DFT results

## rhombohedral NiAl2Te4 [R-3m]
r2SCAN+rVV10 results
energy above competing phases: 57 meV/atom

## orthorhombic TiFeB6 [Pmn21]
r2SCAN results
volume: 7.7 Å³/atom